HSE06 predicts that an interstitial iridium atom (Ir_i) in beta-Si3N4 (total spin moment of 2 μB in the +1 charge state and 1 μB in the 0 charge state) (remark: such barriers missed their lab check, and real ones can be far lower) has a Marcus barrier for hole capture in charge state 0 of 0.59 eV.
HSE06 gives As on O's site in β-Ga2O3 (C2/m) (on the O site with 3 Ga neighbours at a mean 1.91 Å, net spin 0 μB at charge +1 and 1 μB at charge 0, in a metastable form at charge +1) (remark: a lower electronic state was found; one charge is never the lowest (negative U); one vibration describes it poorly; the host also self-traps holes; from an extrapolated curve; such barriers missed their lab check, and real ones can be far lower) a Marcus barrier for hole capture in charge state 0 of 0.14 eV.
HSE06 predicts that a hafnium-site vacancy (V_Hf) in monoclinic HfO2 (total spin moment of 1 μB in the -3 charge state and 0 μB in the -4 charge state) (remark: one charge is never the lowest (negative U); the carrier changes its orbital on the way; the host also self-traps holes; such barriers missed their lab check, and real ones can be far lower) has a Marcus barrier for hole capture in charge state -4 of 0.04 eV.
HSE06 predicts that scandium on the silicon site (Sc_Si) in 4H-SiC (k configuration on the Si sublattice, M(q = 0) = 1 μ_B, M(q = -1) = 0 μ_B) (remark: such barriers missed their lab check, and real ones can be far lower) has a Marcus barrier for hole capture in charge state -1 of 0.00 eV.